First-principles data

rhombohedral Sn₂AsPS₆ (R3, no. 146)
functional: rVV10
remark: doubtful: the cell and its end members may not have kept one structure
energy relative to the composition-weighted average of SnPS₃ and SnAsS₃ in their R3̄ forms: 0.225 meV atom⁻¹

orthorhombic Zn₄ScCa (Pmmm, no. 47), +1% equibiaxial strain in (001)
functional: r²SCAN+D3(BJ)
mean atomic volume: 18.6 Å^3/atom

tetragonal Cu₈PtNi (P4/m, no. 83)
functional: BEEF-vdW
heat of formation: -0.04 eV per atom

monoclinic GaInAg₂F₆ (C2/m, no. 12), constrained to the Ag₂AuGaF₆ lattice
functional: DFT-PBEsol
remark: without LO-TO splitting
highest-frequency Γ mode without LO–TO splitting: 516 1/cm

rhombohedral thorium nitride fluoride (R3̄m, no. 166)
functional: DFT (r2SCAN)
mean atomic volume: 15.7 Å^3/atom

Ti2TaSi3 (Pmmm)
functional: DFT-PBEsol
mean atomic volume: 14.5 Å^3/atom

Ti3HfZn4 (P4/mmm)
functional: hybrid DFT (HSE06)
heat of formation: -0.17 eV per atom

Pb4S3Se (P4/mmm)
functional: DFT (r2SCAN)
mean atomic volume: 27.4 Å^3/atom

hexagonal PdBaAs (P6̄m2, no. 187)
functional: r²SCAN-L
heat of formation: -1.02 eV per atom

rhombohedral Mn₂SrBa₂O₈ (R3̄m, no. 166)
functional: DFT (r2SCAN)
mean atomic volume: 15.1 Å^3/atom

rhombohedral PdZrSi₂ (R3̄m, no. 166)
functional: DFT-PBEsol
θD from the mean sound velocity: 389.7 K

tetragonal GaZrSe (P4/nmm, no. 129)
functional: DFT (r2SCAN)
(ρλ)_c: 51.19 10⁻¹⁶ Ω m²

orthorhombic Al₄InSb₅ (Imm2, no. 44)
functional: AM05
remark: doubtful: it includes the strain energy of another functional's geometry
heat of formation: -0.08 eV per atom

ZrTi3Cu4 (P4mm)
functional: PET-MAD-S 1.6 (machine-learned potential)
remark: without LO-TO splitting
highest-frequency Γ mode without LO–TO splitting: 279 1/cm

orthorhombic Ge₃Pb₂C₃ (Fmm2, no. 42)
functional: MS2
heat of formation: 1.00 eV per atom

orthorhombic Sn₃SeS (Cmcm, no. 63)
functional: DFT (r2SCAN)
lowest optical phonon frequency at Γ (imaginary shown as negative): -98.23 1/cm

tetragonal Na₄SeS (P4/mmm, no. 123)
functional: hybrid DFT (HSE06)
computed band gap Eg: 3.23 eV

orthorhombic distrontium copper trioxide (Immm, no. 71), +2% biaxial (010) strain at constant perpendicular cell length
functional: DFT (LDA)
D(E) averaged from about 0.2 eV below to about 0.2 eV above EF: 0.120 states/eV per atom
elastic strain energy: 9.159 meV atom⁻¹
average in-plane stress (σxx + σyy)/2 (tensile > 0): 4.972 GPa

orthorhombic BeRbCl₃ (Cmc2₁, no. 36), +2.4% axial strain in the [001] direction
functional: PET-OMat-S (machine-learned potential)
elastic strain energy: 1.284 meV atom⁻¹
longitudinal stress in uniaxial tension (+) or compression (−): 0.580 GPa

trigonal PbGe₈Si₃ (P3m1, no. 156)
functional: DFT (LDA)
heat of formation: 0.12 eV per atom

tetragonal AuSiP₂ (P4̄m2, no. 115)
functional: DFT (LDA)
B0: 108 GPa

AlNbO4 (Pnc2)
functional: HSE06+BSE
EB of the lowest-lying direct exciton: 0.879 eV
E_opt (first bright exciton): 3.993 eV
n(589 nm) with excitonic effects: 2.300

orthorhombic Al₃B₂As₅ (Imm2, no. 44)
functional: BEEF-vdW
average electron effective mass: 0.32 m0

CdSn2Se2Te (P3m1), -1.5% biaxial strain in the (0001) plane
functional: hybrid DFT (HSE06)
computed band gap Eg: 0.00 eV